PBEsol on HSE06 geometries predicts that the Ge(Al)–Zr(Al) center in w-aluminium nitride (charge -1, spin 1/2, about Cs symmetry, nucleus: Al with 4 N at 1.88 to 1.90 Å, 5.3 Å from the atom with the most spin, mean of 2 alike) (remark: the isotropic part lacks core polarization) has a ²⁷Al isotropic hyperfine coupling constant of 9.76 MHz and a b(²⁷Al) = (A∥ − A_iso)/2 of 0.60 MHz.
DD-PBE0 on HSE06 geometries gives a Nb(Al) center in corundum (aluminium oxide) (charge 0, spin 1, about C3 symmetry, nucleus: Al with 6 O at 1.84 to 2.00 Å, 3.49 Å from the atom with the most spin, mean of 3 alike) (remark: the isotropic part lacks core polarization) a ²⁷Al isotropic hyperfine coupling constant of 7.27 MHz and a b(²⁷Al) = (A∥ − A_iso)/2 of 0.75 MHz.